First-principles data

With hybrid DFT (HSE06), we obtain for a vacant Ge site (Va_Ge) in Ti3Y4GeO14 (#166) a transition level above valence band (+1/0) of 1.61 eV, a transition level below conduction band (+1/0) of 2.88 eV, a transition level above valence band (0/-4) of 1.82 eV and a transition level below conduction band (0/-4) of 2.67 eV.
Calculations on a vacant O site (Va_O) in Li2OHI (#62) with DD-RSH-CAM (remark: further charges may be stable) yield a transition level above valence band (+2/0) of 2.41 eV and a transition level below conduction band (+2/0) of 4.92 eV.
Calculations on a S antisite on the W site (S_W) in MoWS4 (#187) with r²SCAN+rVV10 with HSE06 band edges yield a transition level above valence band (0/-1) of 0.92 eV and a transition level below conduction band (0/-1) of 0.45 eV.
Calculations on Al on the C site (Al_C) in antifluorite Be2C with r²SCAN with HSE06 band edges (remark: further charges may be stable) yield a transition level above valence band (+3/+2) of 0.07 eV, a transition level below conduction band (+3/+2) of 1.84 eV, a transition level above valence band (+2/+1) of 0.49 eV, a transition level below conduction band (+2/+1) of 1.42 eV, a transition level above valence band (+1/0) of 0.97 eV and a transition level below conduction band (+1/0) of 0.94 eV.
Calculations on interstitial H (H_i) in Al3InAs4 (#215) with DD-RSH-CAM yield a transition level above valence band (+1/-1) of 1.16 eV and a transition level below conduction band (+1/-1) of 1.12 eV.
Calculations on a vacant O site (Va_O) in magnesite (MgCO3) with DD-RSH-CAM yield a transition level above valence band (+2/+1) of 4.05 eV, a transition level below conduction band (+2/+1) of 6.10 eV, a transition level above valence band (+1/0) of 4.86 eV, a transition level below conduction band (+1/0) of 5.28 eV, a transition level above valence band (0/-1) of 8.37 eV and a transition level below conduction band (0/-1) of 1.77 eV.
Calculations on interstitial H (H_i) in GaBaF5 (#19) with r²SCAN with HSE06 band edges yield a transition level above valence band (+1/-1) of 6.11 eV and a transition level below conduction band (+1/-1) of 2.43 eV.
Calculations on Al on the Si site complexed with a vacant N site (Al_Si–Va_N) in sinoite (Si2N2O) with hybrid DFT (HSE06) (remark: Al_Si–v_N can rearrange into a lower defect) yield a transition level above valence band (0/-1) of 4.18 eV, a transition level below conduction band (0/-1) of 2.43 eV, a transition level above valence band (-1/-2) of 4.74 eV and a transition level below conduction band (-1/-2) of 1.86 eV.
With hybrid DFT (HSE06), we obtain for interstitial O (O_i) in In2Ra2O5 (#46) a transition level above valence band (-1/-2) of 0.74 eV and a transition level below conduction band (-1/-2) of 1.15 eV.
With r²SCAN with HSE06 band edges, we obtain for F on O's site in CaSi(BO3)2 (R-3) a transition level above valence band (+1/-1) of 5.65 eV and a transition level below conduction band (+1/-1) of 2.20 eV.
With hybrid DFT (HSE06), we obtain for N on the O site complexed with N on the O site (N_O–N_O) in theta-Al2O3 a transition level above valence band (+3/+2) of 1.01 eV, a transition level below conduction band (+3/+2) of 5.56 eV, a transition level above valence band (+2/0) of 1.55 eV, a transition level below conduction band (+2/0) of 5.02 eV, a transition level above valence band (0/-2) of 3.96 eV and a transition level below conduction band (0/-2) of 2.61 eV.
With DD-RSH-CAM, we obtain for Li on Sr's site in SrIn2S4 (Fddd) (site 8b at 0.12 0.12 0.62) (remark: further charges may be stable) a transition level above valence band (0/-1) of 0.74 eV and a transition level below conduction band (0/-1) of 3.09 eV.